Simulation summary

| Crystal | Space group | Method | Result |
|---|---|---|---|
| RbCd4As3 | P4/mmm | r2SCAN+rVV10 | bulk modulus B 33 GPa |
| Yb3AgIn2 | P-3m1 | r²SCAN | rigidity modulus 22.4 GPa; modulus of elasticity in tension 58 GPa |
| MoBiF6 | Fm-3m, no. 225 | r²SCAN | average volume per atom 20.0 A^3/atom |
| Bi2HgNa4 | R-3m, no. 166 | GGA-PBE | average volume per atom 36.9 A^3/atom |
| Be3PdB2 | Imm2, no. 44 | r²SCAN | net magnetization 0.00 μ_B/atom |
| Li2SiF6 | R3 | HSE | computed VBM–CBM gap 10.84 eV |
| TiHfZn2N4 | Pm, no. 6 | HSE | E_f -0.97 eV atom⁻¹ |
| Bi2MnBa2 | Ibam, no. 72 | r²SCAN | largest atom-resolved magnetic moment 4.30 μ_B; saturation magnetic polarisation J_s 0.00 T; lowest energy among non-FM spin configurations, referenced to FM -102 meV per magnetic atom |